Simulation summary

compound & symmetry & case & theory & remark & result \\
\hline
the aqueous cleavage of the Si-O bond of Si(OH)3-OH by water (helped by HF) & - & 3 further explicit waters, etchant at 1 mol/L, associative path & DLPNO-CCSD(T)/CBS//B3LYP-D4 plus ωB97M-V/SMD solvation & this method missed its lab check; the change with temperature is unreliable & log10 of the Eyring rate per bond in s⁻¹ (80 °C, 1 mol/L of etchant) -2.0 \\
titanium disilicide & No. 63 & iron interstitial & RPBE on r²SCAN geometries & not checked against measurements & solution energy (against bulk Fe) 0.00 eV \\
Ni$_2$Al$_3$ & No. 164 & O at a vacancy of Ni near Ni on Al's site, replacing one 2d Al atom & PBEsol + defect scattering theory & not checked against measurements; another form has nearly the same energy & residual resistivity in the dilute limit (averaged over directions) 35.5 μΩ cm per at.% \\
MeCp overlayer on Ir(100) & - & 1.86 nm² cell & optB88-vdW//rev-vdW-DF2 & not checked against measurements; a forced packing, past saturation & mean formation energy per adsorbate (3.2 per nm², against CH4(g) and H2(g)) 4.37 eV \\